Relaxed structures from a DFT study of the reaction O-Fe(acac)2* + H2O → O-Fe(OH)(acac)* + Hacac (co-reactant's ligand exchange; following O-H* + Fe(acac)3 → O-Fe(acac)2* + Hacac; the grafted Fe is bonded to one O of the surface) on α-cristobalite SiO2(101) with 4.9 single silanols per nm²

They can include metastable forms and reference structures, such as a clean host or a free molecule. Learned potentials proposed many of the starting structures, and made any amorphous part.

A slab (C10FeH31O69Si32, net moment 5 μB), relaxed in r2SCAN+rVV10 with the first 40 atoms held:
143
Lattice="12.8567 0 0 -2.0524 12.6918 0 0 0 27.5" pbc="T T F"
H 7.08 2.814 6
H 3.353 5.987 6
H -0.375 9.16 6
H 8.755 12.333 6
H 1.73 0.184 6.474
H 10.859 3.357 6.474
H 7.132 6.53 6.474
H 3.405 9.703 6.474
O 5.86 1.102 7.332
O 2.133 4.275 7.332
O 11.262 7.448 7.332
O 7.535 10.621 7.332
Si 6.589 2.542 7.355
Si 2.862 5.715 7.355
Si -0.866 8.888 7.355
Si 8.264 12.061 7.355
Si 2.254 0.295 7.843
O 9.267 0.518 7.773
Si 11.383 3.467 7.843
O 5.539 3.691 7.773
Si 7.656 6.64 7.843
O 1.812 6.864 7.773
Si 3.929 9.813 7.843
O 10.941 10.037 7.773
O 0 2.816 7.898
O 9.129 5.989 7.898
O 5.402 9.162 7.898
O 1.675 12.335 7.898
Si 5.232 0.017 8.345
O 2.383 1.84 8.29
Si 1.505 3.19 8.345
O 11.512 5.013 8.29
Si 10.634 6.363 8.345
O 7.785 8.186 8.29
Si 6.907 9.536 8.345
O 4.058 11.358 8.29
O 7.806 2.577 8.414
O 4.078 5.75 8.414
O 0.351 8.923 8.414
O 9.481 12.096 8.414
Si 5.38 4.898 8.849
Si 1.647 8.066 8.846
Si 9.099 1.717 8.851
O 10.406 2.668 8.866
O 6.684 5.849 8.863
O 2.955 9.015 8.865
Si 10.782 11.239 8.854
O -0.775 12.197 8.861
O 5.245 0.649 9.83
O 1.55 3.795 9.844
O 10.633 6.982 9.839
O 6.99 10.16 9.824
O 8.841 1.14 10.339
O 1.414 7.48 10.331
O 5.196 4.366 10.361
O 10.618 10.67 10.356
O 0.027 2.169 11.238
O 5.49 8.491 11.197
Si 6.299 9.891 11.246
Si 4.59 0.406 11.283
Si 0.871 3.546 11.285
O 9.224 5.312 11.301
Si 9.995 6.739 11.3
O 1.737 11.697 11.27
O 5.273 11.111 11.515
O 3.626 1.644 11.646
O -0.117 4.784 11.604
O 8.981 7.944 11.662
Si 1.913 7.7 11.85
Si 9.366 1.304 11.86
Si 5.664 4.591 11.893
Si 11.093 10.889 11.892
O 10.836 0.669 11.986
O 3.383 7.05 12.039
O 7.115 3.933 12.148
O 2.062 9.255 12.23
O -0.301 10.275 12.168
O 9.468 2.86 12.279
O 5.783 6.147 12.32
Si 4.903 7.504 12.344
O -1.673 12.455 12.282
O 5.782 0.395 12.388
Si 12.347 1.114 12.352
Si 8.672 4.26 12.408
O 11.17 6.741 12.412
O 7.416 9.894 12.414
Si 1.256 10.653 12.434
O 1.995 3.514 12.453
Si 5.032 12.195 12.68
O 8.354 0.49 12.842
Si 3.383 2.76 12.797
O 4.591 3.836 12.83
Si -0.356 5.892 12.757
O 0.89 6.924 12.836
Si 8.783 9.096 12.794
O 10.023 10.123 12.831
O 12.45 1.808 13.809
O 5.059 8.282 13.765
O 8.839 4.881 13.902
O 1.569 11.285 13.866
H 5.157 10.468 14.098
O 4.707 11.328 14.051
H -0.405 4.213 14.23
H 9.737 5.07 14.199
O -0.619 5.154 14.186
O 3.252 2.093 14.269
H 4.27 8.469 14.323
O 8.669 8.469 14.282
H 6.421 2.637 14.354
H 8.01 7.784 14.417
H 0.135 1.281 14.455
H 3.999 1.54 14.606
H 2.881 6.672 14.609
H -0.439 12.336 14.851
H 2.004 1.084 15.078
O 1.305 0.44 15.304
O 2.984 9.181 15.257
Fe 2.78 11.236 15.315
O 5.136 0.534 15.408
C 6.306 2.588 15.44
C 2.41 6.904 15.563
H 5.391 3.133 15.681
H 1.524 6.285 15.682
C 2.091 8.364 15.678
C 6.18 1.156 15.846
H 7.162 3.075 15.902
C 0.89 8.745 16.287
H 3.126 6.656 16.353
H 0.182 7.959 16.51
C 7.163 0.57 16.634
O 1.37 11.036 16.624
C 0.591 10.032 16.745
O 4.189 11.092 16.745
H 7.989 1.192 16.947
H -1.165 11.175 17.046
C 5.086 11.927 17.065
H 6.793 10.711 17.367
H -1.357 9.445 17.463
C -0.683 10.298 17.482
C 6.184 11.41 17.946
H 6.823 12.204 18.326
H -0.446 10.553 18.517
H 5.749 10.847 18.773

A slab (C10FeH31O69Si32, net moment 5 μB), relaxed in r2SCAN+rVV10 with the first 40 atoms held:
143
Lattice="12.8567 0 0 -2.0524 12.6918 0 0 0 27.5" pbc="T T F"
H 7.08 2.814 6
H 3.353 5.987 6
H -0.375 9.16 6
H 8.755 12.333 6
H 1.73 0.184 6.474
H 10.859 3.357 6.474
H 7.132 6.53 6.474
H 3.405 9.703 6.474
O 5.86 1.102 7.332
O 2.133 4.275 7.332
O 11.262 7.448 7.332
O 7.535 10.621 7.332
Si 6.589 2.542 7.355
Si 2.862 5.715 7.355
Si -0.866 8.888 7.355
Si 8.264 12.061 7.355
Si 2.254 0.294 7.843
O 9.266 0.518 7.774
Si 11.383 3.467 7.843
O 5.539 3.691 7.774
Si 7.656 6.64 7.843
O 1.812 6.864 7.774
Si 3.929 9.813 7.843
O 10.942 10.037 7.774
O 0 2.816 7.898
O 9.129 5.989 7.898
O 5.402 9.162 7.898
O 1.675 12.335 7.898
Si 5.232 0.017 8.345
O 2.383 1.84 8.29
Si 1.505 3.19 8.345
O 11.512 5.013 8.29
Si 10.634 6.363 8.345
O 7.785 8.186 8.29
Si 6.907 9.536 8.345
O 4.058 11.358 8.29
O 7.806 2.577 8.414
O 4.078 5.75 8.414
O 0.351 8.923 8.414
O 9.48 12.096 8.414
Si 5.375 4.893 8.85
Si 1.647 8.066 8.837
Si 9.106 1.72 8.857
O 10.407 2.675 8.864
O 6.681 5.845 8.866
O 2.956 9.014 8.866
Si 10.784 11.237 8.854
O -0.777 12.199 8.861
O 5.264 0.67 9.819
O 1.515 3.835 9.824
O 10.648 6.983 9.837
O 6.948 10.152 9.836
O 5.154 4.334 10.349
O 1.408 7.455 10.307
O 10.632 10.644 10.349
O 8.925 1.162 10.366
O 1.789 11.668 11.202
Si 4.607 0.397 11.267
O 0.097 2.162 11.26
Si 0.877 3.58 11.282
O 9.213 5.337 11.303
Si 10.028 6.739 11.303
O 5.556 8.472 11.298
Si 6.321 9.899 11.296
O 3.598 1.598 11.636
O 5.285 11.094 11.624
O -0.143 4.775 11.656
O 9.027 7.949 11.68
Si 1.96 7.673 11.804
Si 9.423 1.343 11.899
Si 5.671 4.498 11.871
Si -1.702 10.861 11.872
O 7.138 3.852 12.032
O 3.422 6.994 11.952
O 10.895 0.729 12.116
O -0.235 10.243 12.12
O 2.145 9.227 12.165
O -1.611 12.431 12.228
O 9.508 2.898 12.333
O 5.807 6.053 12.311
Si 4.931 7.408 12.346
O 5.792 0.407 12.375
Si 12.444 1.099 12.378
O 2.056 3.593 12.384
Si 8.658 4.269 12.392
O 11.195 6.738 12.417
O 7.489 9.942 12.414
Si 1.328 10.619 12.365
Si 5.052 12.244 12.736
O 8.387 0.527 12.845
Si 3.359 2.724 12.778
O 4.646 3.714 12.846
Si -0.315 5.922 12.79
O 0.941 6.938 12.816
Si 8.829 9.105 12.794
O 10.098 10.104 12.839
O 4.998 8.039 13.847
O 1.692 11.248 13.782
O -0.235 1.729 13.865
O 8.827 4.862 13.895
H 8.655 5.798 14.049
H 0.673 1.83 14.181
O 3.005 2.07 14.212
O 8.621 8.371 14.229
O 4.736 11.53 14.18
O -0.399 5.306 14.287
H 4.192 8.425 14.272
H 11.841 4.582 14.428
H 3.628 1.439 14.627
H 2.932 6.606 14.576
H 5.449 10.977 14.593
H 5.99 9.033 14.817
H 5.965 2.891 14.869
H 8.086 8.849 14.879
O 3.031 9.159 15.276
Fe 2.777 11.22 15.292
O 6.349 9.747 15.394
O 4.878 0.522 15.543
C 2.445 6.87 15.514
H 1.57 6.238 15.641
C 2.095 8.325 15.569
C 5.699 2.707 15.914
H 4.682 3.081 16.042
C 0.812 8.697 15.977
H -1.414 10.883 15.964
H 0.074 7.911 16.054
C 5.743 1.234 16.168
H 5.762 9.744 16.164
H 3.163 6.669 16.316
C 0.442 9.984 16.382
O 1.252 10.964 16.481
H 6.386 3.253 16.555
C -0.977 10.272 16.759
O 4.156 11.103 16.803
H 11.286 9.367 16.867
C 6.702 0.717 17.039
C 4.824 12.052 17.326
H 7.358 1.421 17.529
H -1.005 10.865 17.674
H 6.754 11.26 17.723
C 5.899 11.641 18.291
H 5.535 10.832 18.923
H 6.244 12.469 18.905

A slab (C10FeH29O68Si32, net moment 5 μB), relaxed in r2SCAN+rVV10 with the first 40 atoms held:
140
Lattice="12.8567 0 0 -2.0524 12.6918 0 0 0 27.5" pbc="T T F"
H 7.08 2.814 6
H 3.353 5.987 6
H -0.375 9.16 6
H 8.755 12.333 6
H 1.73 0.184 6.474
H 10.859 3.357 6.474
H 7.132 6.53 6.474
H 3.405 9.703 6.474
O 5.86 1.102 7.332
O 2.133 4.275 7.332
O 11.262 7.448 7.332
O 7.535 10.621 7.332
Si 6.589 2.542 7.355
Si 2.862 5.715 7.355
Si -0.866 8.888 7.355
Si 8.264 12.061 7.355
Si 2.254 0.295 7.843
O 9.267 0.518 7.773
Si 11.383 3.467 7.843
O 5.539 3.691 7.773
Si 7.656 6.64 7.843
O 1.812 6.864 7.773
Si 3.929 9.813 7.843
O 10.941 10.037 7.773
O 0 2.816 7.898
O 9.129 5.989 7.898
O 5.402 9.162 7.898
O 1.675 12.335 7.898
Si 5.232 0.017 8.345
O 2.383 1.84 8.29
Si 1.505 3.19 8.345
O 11.512 5.013 8.29
Si 10.634 6.363 8.345
O 7.785 8.186 8.29
Si 6.907 9.536 8.345
O 4.058 11.358 8.29
O 7.806 2.577 8.414
O 4.078 5.75 8.414
O 0.351 8.923 8.414
O 9.481 12.096 8.414
Si 1.648 8.065 8.842
Si 9.106 1.718 8.854
O 10.406 2.676 8.864
Si 5.377 4.895 8.853
O 6.682 5.846 8.863
O 2.954 9.016 8.865
Si 10.782 11.239 8.852
O -0.776 12.197 8.861
O 5.251 0.667 9.823
O 1.531 3.834 9.822
O 10.626 6.983 9.839
O 6.956 10.157 9.83
O 1.419 7.452 10.315
O 8.926 1.139 10.355
O 5.178 4.351 10.362
O 10.608 10.663 10.35
O 0.044 2.177 11.213
O 1.743 11.696 11.215
Si 4.58 0.414 11.269
Si 0.845 3.583 11.254
O 9.168 5.359 11.309
Si 9.973 6.766 11.298
O 5.492 8.498 11.251
Si 6.288 9.907 11.271
O 3.59 1.637 11.628
O -0.17 4.793 11.589
O 5.267 11.126 11.566
O 8.983 7.993 11.651
Si 1.919 7.688 11.831
Si 9.394 1.351 11.892
Si 5.636 4.558 11.901
Si -1.745 10.888 11.876
O 3.383 7.038 12.046
O 7.091 3.906 12.148
O -0.286 10.262 12.126
O 10.868 0.757 12.16
O 2.076 9.247 12.174
O -1.641 12.461 12.233
O 9.473 2.917 12.269
O 5.766 6.114 12.319
O 5.763 0.416 12.384
Si 12.422 1.133 12.364
O 1.986 3.583 12.398
Si 8.635 4.291 12.411
O 11.144 6.757 12.415
Si 4.903 7.482 12.374
O 7.427 9.937 12.419
Si 1.273 10.645 12.376
Si -0.378 5.911 12.743
Si 5.026 12.243 12.705
O 8.348 0.543 12.838
Si 3.324 2.753 12.775
O 4.571 3.786 12.843
O 0.878 6.928 12.812
Si 8.791 9.134 12.793
O 10.044 10.148 12.838
O -0.185 1.822 13.824
O 5.078 8.193 13.822
O 1.618 11.276 13.793
O 8.778 4.905 13.908
O 4.714 11.456 14.123
H 0.726 1.772 14.151
O 2.988 2.083 14.207
H -0.408 4.248 14.236
H 9.664 5.143 14.204
O -0.625 5.187 14.183
H 4.298 8.476 14.347
O 8.674 8.502 14.281
H 5.277 10.693 14.303
H 7.937 7.905 14.438
H 3.63 1.464 14.618
H 6.169 2.733 14.583
H 2.949 6.631 14.564
O 2.957 9.168 15.266
Fe 2.652 11.216 15.338
O 4.885 0.525 15.484
C 2.436 6.868 15.496
C 5.919 2.646 15.645
H 1.575 6.213 15.601
C 2.046 8.314 15.557
H 4.943 3.115 15.773
C 5.852 1.197 16.003
C 0.751 8.648 15.972
H -1.548 10.766 15.991
H 0.038 7.84 16.052
H 6.671 3.177 16.222
H 3.139 6.677 16.312
C 0.338 9.917 16.383
O 1.114 10.929 16.479
C 6.819 0.65 16.843
C -1.087 10.154 16.772
O 4.001 11.108 16.807
H 11.204 9.231 16.863
H 7.575 1.314 17.236
C 4.807 11.995 17.225
H -1.129 10.726 17.699
H 6.505 10.804 17.668
C 5.86 11.521 18.182
H 6.467 12.334 18.572
H 5.382 10.986 19.003

A slab (C10FeH29O68Si32, net moment 5 μB), relaxed in r2SCAN+rVV10 with the first 40 atoms held:
140
Lattice="12.8567 0 0 -2.0524 12.6918 0 0 0 27.5" pbc="T T F"
H 7.08 2.814 6
H 3.353 5.987 6
H -0.375 9.16 6
H 8.755 12.333 6
H 1.73 0.184 6.474
H 10.859 3.357 6.474
H 7.132 6.53 6.474
H 3.405 9.703 6.474
O 5.86 1.102 7.332
O 2.133 4.275 7.332
O 11.262 7.448 7.332
O 7.535 10.621 7.332
Si 6.589 2.542 7.355
Si 2.862 5.715 7.355
Si -0.866 8.888 7.355
Si 8.264 12.061 7.355
Si 2.254 0.294 7.843
O 9.266 0.518 7.774
Si 11.383 3.467 7.843
O 5.539 3.691 7.774
Si 7.656 6.64 7.843
O 1.812 6.864 7.774
Si 3.929 9.813 7.843
O 10.942 10.037 7.774
O 0 2.816 7.898
O 9.129 5.989 7.898
O 5.402 9.162 7.898
O 1.675 12.335 7.898
Si 5.232 0.017 8.345
O 2.383 1.84 8.29
Si 1.505 3.19 8.345
O 11.512 5.013 8.29
Si 10.634 6.363 8.345
O 7.785 8.186 8.29
Si 6.907 9.536 8.345
O 4.058 11.358 8.29
O 7.806 2.577 8.414
O 4.078 5.75 8.414
O 0.351 8.923 8.414
O 9.48 12.096 8.414
Si 9.106 1.721 8.846
O 10.409 2.676 8.864
Si 5.378 4.891 8.85
O 6.679 5.848 8.864
Si 1.65 8.064 8.858
O 2.954 9.018 8.864
Si 10.776 11.24 8.851
O -0.773 12.189 8.866
O 5.274 0.643 9.83
O 1.556 3.817 9.829
O 10.669 7.007 9.823
O 6.891 10.165 9.835
O 8.918 1.149 10.341
O 5.193 4.292 10.338
O 10.527 10.691 10.348
O 1.458 7.496 10.362
O 0.137 2.104 11.223
O 9.201 5.325 11.199
O 1.8 11.637 11.23
Si 4.618 0.37 11.276
Si 0.9 3.534 11.268
Si 9.996 6.734 11.256
O 5.472 8.527 11.316
Si 6.26 9.944 11.305
O 3.582 1.571 11.603
O -0.146 4.722 11.593
O 8.978 7.93 11.615
O 5.27 11.156 11.692
Si 9.422 1.366 11.862
Si 5.678 4.504 11.868
Si 1.929 7.677 11.904
Si 11.069 10.834 11.866
O -0.318 10.196 11.964
O 10.889 0.729 12.078
O 7.154 3.895 12.113
O 3.401 7.06 12.137
O 9.566 2.933 12.236
O 5.788 6.071 12.226
Si 8.696 4.289 12.344
O 2.024 9.229 12.332
O -1.665 12.385 12.33
O 5.758 0.412 12.421
Si 12.432 1.088 12.358
O 2.045 3.553 12.41
O 11.155 6.712 12.387
Si 4.945 7.439 12.401
O 7.462 9.947 12.391
Si 1.197 10.623 12.351
Si 3.38 2.697 12.749
Si -0.378 5.849 12.73
O 8.377 0.626 12.83
O 4.635 3.714 12.821
O 0.885 6.851 12.838
Si 8.76 9.062 12.752
O 10.049 10.034 12.837
Si 5.061 12.307 12.825
O -0.258 1.82 13.813
O 8.914 4.988 13.805
O 1.3 11.35 13.776
O 5.132 8.018 13.908
H 9.821 4.953 14.138
O -0.701 5.091 14.144
O 3.107 1.976 14.185
H -0.452 4.157 14.18
H 6.041 8.195 14.18
O 8.418 8.35 14.18
H 3.457 1.081 14.279
H 0.555 1.623 14.298
H 8.718 7.441 14.291
O 4.973 11.729 14.321
H 4.149 11.41 14.723
H 9.522 11.852 14.662
Fe 1.069 10.804 15.521
O -0.92 10.908 15.614
H 0.664 6.293 15.699
C 9.728 11.717 15.728
H 5.586 10.033 15.832
O 3.015 10.522 15.939
O 0.815 8.932 15.959
H 9.429 10.698 15.974
C -1.659 11.879 15.961
H 9.138 12.442 16.285
C 1.624 8.047 16.406
C 3.613 9.492 16.413
C 0.889 0.37 16.541
C 1.028 6.698 16.645
O 1.123 12.441 16.579
C 2.973 8.279 16.668
C 5.069 9.648 16.712
C 2.235 0.585 16.832
H 0.179 1.134 16.823
H 3.313 2.398 16.781
H 3.568 7.46 17.042
H 5.519 8.712 17.034
H 1.743 6.007 17.086
H 0.158 6.801 17.296
C 2.677 1.857 17.484
H 5.188 10.4 17.497
H 1.837 2.486 17.769
H 3.282 1.622 18.36

A slab (C10FeH29O68Si32, net moment 5 μB), relaxed in r2SCAN+rVV10 with the first 40 atoms held:
140
Lattice="12.8567 0 0 -2.0524 12.6918 0 0 0 27.5" pbc="T T F"
H 7.08 2.814 6
H 3.353 5.987 6
H -0.375 9.16 6
H 8.755 12.333 6
H 1.73 0.184 6.474
H 10.859 3.357 6.474
H 7.132 6.53 6.474
H 3.405 9.703 6.474
O 5.86 1.102 7.332
O 2.133 4.275 7.332
O 11.262 7.448 7.332
O 7.535 10.621 7.332
Si 6.589 2.542 7.355
Si 2.862 5.715 7.355
Si -0.866 8.888 7.355
Si 8.264 12.061 7.355
Si 2.254 0.294 7.843
O 9.266 0.518 7.774
Si 11.383 3.467 7.843
O 5.539 3.691 7.774
Si 7.656 6.64 7.843
O 1.812 6.864 7.774
Si 3.929 9.813 7.843
O 10.942 10.037 7.774
O 0 2.816 7.898
O 9.129 5.989 7.898
O 5.402 9.162 7.898
O 1.675 12.335 7.898
Si 5.232 0.017 8.345
O 2.383 1.84 8.29
Si 1.505 3.19 8.345
O 11.512 5.013 8.29
Si 10.634 6.363 8.345
O 7.785 8.186 8.29
Si 6.907 9.536 8.345
O 4.058 11.358 8.29
O 7.806 2.577 8.414
O 4.078 5.75 8.414
O 0.351 8.923 8.414
O 9.48 12.096 8.414
Si 1.651 8.065 8.84
Si 9.105 1.72 8.855
O 10.407 2.676 8.865
Si 5.376 4.895 8.851
O 6.682 5.845 8.864
O 2.954 9.019 8.864
Si 10.781 11.236 8.857
O -0.777 12.196 8.862
O 5.256 0.669 9.821
O 1.501 3.831 9.828
O 10.654 6.981 9.836
O 6.952 10.171 9.825
O 1.452 7.447 10.314
O 8.919 1.159 10.362
O 5.159 4.349 10.356
O 10.607 10.649 10.354
O 1.723 11.722 11.215
Si 4.576 0.43 11.264
O 0.067 2.183 11.28
Si 0.852 3.6 11.285
O 9.176 5.369 11.309
Si 10.003 6.764 11.291
O 5.521 8.5 11.259
Si 6.29 9.923 11.267
O 3.599 1.661 11.616
O -0.16 4.809 11.644
O 9.003 7.993 11.613
O 5.261 11.13 11.574
Si 1.957 7.712 11.824
Si 9.399 1.356 11.898
Si 5.655 4.541 11.883
Si -1.742 10.864 11.882
O 10.867 0.744 12.141
O 7.115 3.882 12.076
O 3.42 7.062 12.068
O 2.115 9.278 12.132
O -0.276 10.249 12.127
O -1.654 12.435 12.236
O 9.482 2.915 12.312
O 5.805 6.099 12.302
O 5.757 0.422 12.382
Si 12.418 1.113 12.394
O 2.025 3.619 12.394
Si 8.645 4.291 12.399
O 11.157 6.761 12.421
Si 4.951 7.471 12.379
O 7.447 9.966 12.4
Si 1.281 10.652 12.368
Si 5.022 12.258 12.703
O 8.351 0.545 12.839
Si 3.343 2.767 12.776
Si -0.338 5.956 12.781
O 0.906 6.985 12.81
Si 8.783 9.116 12.761
O 4.611 3.779 12.853
O 10.063 10.092 12.852
O 5.174 8.152 13.84
O 1.631 11.261 13.794
O -0.251 1.736 13.882
O 8.854 4.869 13.904
H 8.781 5.817 14.054
O 4.705 11.493 14.132
H 0.658 1.834 14.195
O 3.003 2.087 14.201
O 8.529 8.385 14.2
O -0.416 5.334 14.276
H 11.845 4.592 14.413
H 7.595 8.301 14.426
H 4.399 8.473 14.355
H 5.344 10.827 14.409
H 3.044 6.607 14.526
H 3.628 1.45 14.608
H 6.061 2.795 14.726
O 3.019 9.145 15.235
Fe 2.677 11.191 15.33
O 4.864 0.502 15.515
C 2.533 6.833 15.461
C 2.126 8.274 15.532
H 1.682 6.167 15.566
C 5.804 2.656 15.78
H 4.808 3.081 15.913
H 0.131 7.763 16.04
C 0.83 8.584 15.963
C 5.788 1.192 16.082
H -1.488 10.717 16.098
H 3.244 6.648 16.272
H 6.527 3.191 16.39
C 0.405 9.841 16.397
O 1.165 10.865 16.491
C -1.014 10.049 16.823
O 4.053 11.081 16.786
C 6.755 0.656 16.931
H 11.28 9.12 16.864
C 4.797 11.992 17.264
H 7.467 1.339 17.372
H 6.541 10.871 17.727
H -1.038 10.554 17.79
C 5.841 11.535 18.24
H 6.391 12.363 18.681
H 5.363 10.946 19.024

A slab (C5FeH23O67Si32, net moment 5 μB), relaxed in r2SCAN+rVV10 with the first 40 atoms held:
128
Lattice="12.8567 0 0 -2.0524 12.6918 0 0 0 27.5" pbc="T T F"
H 7.08 2.814 6
H 3.353 5.987 6
H -0.375 9.16 6
H 8.755 12.333 6
H 1.73 0.184 6.474
H 10.859 3.357 6.474
H 7.132 6.53 6.474
H 3.405 9.703 6.474
O 5.86 1.102 7.332
O 2.133 4.275 7.332
O 11.262 7.448 7.332
O 7.535 10.621 7.332
Si 6.589 2.542 7.355
Si 2.862 5.715 7.355
Si -0.866 8.888 7.355
Si 8.264 12.061 7.355
Si 2.254 0.295 7.843
O 9.267 0.518 7.773
Si 11.383 3.467 7.843
O 5.539 3.691 7.773
Si 7.656 6.64 7.843
O 1.812 6.864 7.773
Si 3.929 9.813 7.843
O 10.941 10.037 7.773
O 0 2.816 7.898
O 9.129 5.989 7.898
O 5.402 9.162 7.898
O 1.675 12.335 7.898
Si 5.232 0.017 8.345
O 2.383 1.84 8.29
Si 1.505 3.19 8.345
O 11.512 5.013 8.29
Si 10.634 6.363 8.345
O 7.785 8.186 8.29
Si 6.907 9.536 8.345
O 4.058 11.358 8.29
O 7.806 2.577 8.414
O 4.078 5.75 8.414
O 0.351 8.923 8.414
O 9.481 12.096 8.414
Si 9.106 1.72 8.851
O 10.407 2.675 8.864
Si 5.375 4.89 8.853
O 6.68 5.844 8.865
Si 1.65 8.065 8.853
O 2.953 9.02 8.863
Si 10.781 11.239 8.851
O -0.774 12.195 8.863
O 5.285 0.675 9.813
O 1.535 3.835 9.822
O 10.629 6.992 9.834
O 6.914 10.164 9.832
O 8.928 1.136 10.349
O 5.163 4.304 10.344
O 1.453 7.497 10.352
O 10.591 10.674 10.352
Si 4.588 0.403 11.234
O 0.056 2.188 11.227
O 1.773 11.671 11.165
Si 0.858 3.596 11.26
O 9.178 5.376 11.309
Si 9.982 6.782 11.298
O 5.495 8.501 11.3
Si 6.277 9.915 11.29
O 3.556 1.601 11.555
O -0.143 4.811 11.599
O 8.994 8.011 11.648
O 5.252 11.126 11.633
Si 9.407 1.369 11.879
Si 5.65 4.499 11.877
Si 1.943 7.705 11.884
Si -1.757 10.895 11.874
O 10.873 0.753 12.149
O 7.117 3.863 12.085
O 3.406 7.071 12.112
O -0.288 10.276 12.094
O 9.515 2.934 12.241
O -1.637 12.467 12.241
O 5.773 6.057 12.261
O 2.073 9.269 12.264
Si 1.26 10.667 12.345
O 5.74 0.433 12.377
Si 12.421 1.139 12.366
O 2.016 3.583 12.392
Si 8.642 4.29 12.392
O 11.163 6.781 12.403
Si 4.952 7.441 12.415
O 7.449 9.979 12.401
Si 3.335 2.707 12.718
Si 5.023 12.297 12.718
O 8.35 0.583 12.83
O 4.604 3.701 12.831
Si -0.37 5.925 12.757
O 0.891 6.934 12.844
Si 8.787 9.146 12.795
O 10.058 10.143 12.851
O 1.562 11.411 13.741
O -0.201 1.822 13.833
O 8.742 4.886 13.894
O 5.255 8.025 13.885
H 3.254 0.984 14.122
H 0.715 1.803 14.145
O 3.01 1.921 14.114
H -0.453 4.248 14.234
O -0.657 5.188 14.179
H 9.605 5.176 14.21
O 4.685 11.608 14.187
O 8.616 8.513 14.274
H 7.776 8.072 14.443
H 4.592 8.54 14.419
H 5.297 10.932 14.504
Fe 2.713 11.047 15.148
O 3.66 9.454 15.389
H 3.26 8.875 16.045
O 4.971 0.014 16.125
H 4.626 2.591 16.222
H -1.397 10.516 16.401
O 1.292 10.535 16.412
C 4.03 0.628 16.743
C 0.465 11.376 16.902
C 2.803 0.045 17.071
C 4.332 2.042 17.118
C -0.863 10.821 17.305
H 2.058 0.666 17.547
H 3.485 2.534 17.588
H 5.186 2.05 17.799
H -1.469 11.541 17.85
H -0.719 9.92 17.903

A slab (C5FeH23O67Si32, net moment 5 μB), relaxed in r2SCAN+rVV10 with the first 40 atoms held:
128
Lattice="12.8567 0 0 -2.0524 12.6918 0 0 0 27.5" pbc="T T F"
H 7.08 2.814 6
H 3.353 5.987 6
H -0.375 9.16 6
H 8.755 12.333 6
H 1.73 0.184 6.474
H 10.859 3.357 6.474
H 7.132 6.53 6.474
H 3.405 9.703 6.474
O 5.86 1.102 7.332
O 2.133 4.275 7.332
O 11.262 7.448 7.332
O 7.535 10.621 7.332
Si 6.589 2.542 7.355
Si 2.862 5.715 7.355
Si -0.866 8.888 7.355
Si 8.264 12.061 7.355
Si 2.254 0.295 7.843
O 9.267 0.518 7.773
Si 11.383 3.467 7.843
O 5.539 3.691 7.773
Si 7.656 6.64 7.843
O 1.812 6.864 7.773
Si 3.929 9.813 7.843
O 10.941 10.037 7.773
O 0 2.816 7.898
O 9.129 5.989 7.898
O 5.402 9.162 7.898
O 1.675 12.335 7.898
Si 5.232 0.017 8.345
O 2.383 1.84 8.29
Si 1.505 3.19 8.345
O 11.512 5.013 8.29
Si 10.634 6.363 8.345
O 7.785 8.186 8.29
Si 6.907 9.536 8.345
O 4.058 11.358 8.29
O 7.806 2.577 8.414
O 4.078 5.75 8.414
O 0.351 8.923 8.414
O 9.481 12.096 8.414
Si 1.649 8.066 8.847
Si 10.775 11.238 8.845
Si 9.107 1.718 8.853
O 10.407 2.676 8.863
Si 5.377 4.892 8.852
O 6.681 5.847 8.864
O 2.954 9.017 8.866
O -0.773 12.186 8.867
O 5.27 0.666 9.821
O 1.554 3.812 9.835
O 10.667 6.99 9.832
O 6.923 10.163 9.834
O 8.94 1.13 10.348
O 1.434 7.481 10.337
O 10.518 10.658 10.328
O 5.179 4.328 10.352
O 0.161 2.077 11.22
O 1.878 11.597 11.186
Si 4.652 0.353 11.277
Si 0.927 3.502 11.285
O 9.279 5.286 11.258
Si 10.045 6.709 11.292
O 5.558 8.464 11.294
Si 6.339 9.885 11.31
O 3.602 1.513 11.675
O -0.111 4.681 11.663
O 9.024 7.895 11.675
O 5.311 11.054 11.731
O -0.26 10.147 11.844
Si -1.73 10.803 11.817
Si 9.457 1.318 11.873
Si 5.703 4.48 11.876
Si 1.973 7.644 11.851
O 7.179 3.854 12.035
O 3.448 7.01 12
O 10.932 0.692 12.085
Si 12.482 1.039 12.35
O 9.576 2.879 12.266
O 5.81 6.03 12.329
O 2.099 9.193 12.294
Si 1.242 10.571 12.272
O -1.591 12.353 12.256
O 5.832 0.394 12.38
O 2.079 3.499 12.421
Si 8.709 4.238 12.361
O 11.229 6.704 12.397
Si 4.971 7.405 12.371
O 7.538 9.898 12.391
O 8.424 0.54 12.838
Si 3.415 2.664 12.802
O 4.687 3.662 12.829
Si -0.312 5.844 12.768
O 0.961 6.84 12.828
Si 8.855 9.053 12.798
O 10.154 10.016 12.841
Si 5.093 12.241 12.809
O 1.275 11.286 13.7
O -0.169 1.72 13.821
O 8.796 4.886 13.847
O 5.138 7.999 13.879
H 4.865 8.905 14.064
H 0.725 1.656 14.183
H 9.67 5.105 14.186
O -0.58 5.181 14.234
O 3.121 2.036 14.268
H -0.392 4.239 14.312
O 8.707 8.44 14.291
O 4.839 11.563 14.26
H 7.92 7.912 14.456
H 3.788 1.47 14.694
H 4.293 12.088 14.875
H 3.052 7.175 15.021
Fe 1.734 11.274 15.439
H 1.555 6.381 15.597
H 10.459 10.371 15.591
O 4.819 0.09 15.754
C 2.272 7.176 15.784
C 1.619 8.514 15.842
H -0.347 7.704 15.855
C 0.224 8.619 15.926
O 2.414 9.528 15.859
C -0.471 9.798 16.219
H 10.488 8.788 16.37
C 10.908 9.788 16.4
O 0.1 10.945 16.369
H 5.002 0.398 16.646
H 2.773 6.999 16.741
H 10.653 10.288 17.336
